We ran vdW-DF on AlGaVZn (I-4m2) (superlattice, 1/1 stacking) (remark: doubtful: it includes the strain energy of another functional's geometry) and found that its formation energy is -0.05 eV/atom.
When O4RuW (P-421m) (superlattice, 2/2 stacking) is calculated with DFT-r2SCAN, the bulk modulus is 280 GPa.
We ran WC on delta-AuSn (P63/mmc) and found that its bulk modulus is 86 GPa.
We ran MACE-MPA-0 (machine-learned potential) on CoCrTi2 (P4/mmm) and found that its formation energy is -0.22 eV/atom.
When YAuCd (P4/mmm) is calculated with DFT-PBEsol, the density of states within about 0.4 eV of the Fermi level is 0.445 states/eV per atom.
We ran DFT-HSE06 on Ca6Mg2CN (P4/mmm) (1 + 1 superlattice) and found that its theoretical band gap is 0.00 eV.
When Co2Ni2SnU (Imm2) (superlattice, 1/1 stacking) is calculated with DFT-r2SCAN, the reflectance at 589 nm is 57.85 %, the refractive index at 589 nm is 3.781, the extinction coefficient at 589 nm is 3.609, the refractive index at 193 nm is 1.362 and the extinction coefficient at 193 nm is 2.272.
When Pt2Ag5Au5 (Pmma) (2 + 2 superlattice) is calculated with DFT-r2SCAN, the formation energy is -0.03 eV/atom.
When BNiPd (P4/nbm) (superlattice, 2/2 stacking) is calculated with SOGGA11, the volume is 10.8 Å³/atom.
We ran HSE12s on InS (Fm-3m) and found that its theoretical band gap is 0.00 eV. Experimentally, InS (β, orthorhombic, Pnnm) has a band gap of 2.07 eV (indirect).
When a two-dimensional crystal of GeSb2Se4 is calculated with rev-vdW-DF2, the formation energy is -0.20 eV/atom.
When BaMg2O8Sr (C2) (superlattice, 1/1 stacking) is calculated with DFT-r2SCAN, the volume is 12.9 Å³/atom.
We ran DFT-HSE06 on B4MoNb (P6/mmm) (superlattice, 2/2 stacking) and found that its theoretical band gap is 0.00 eV.
When SSe2TeZn4 (P2221) (superlattice, 2/2 stacking) is calculated with DFT-HSE06, the theoretical band gap is 2.11 eV.
When CaMgN3P (Cm) (superlattice, 1/1 stacking) is calculated with r2SCAN+rVV10, the theoretical band gap is 3.29 eV.
We ran DFT-PBEsol on Ga2SSeTe (Cc) and found that its electron effective mass is 0.55 m_e.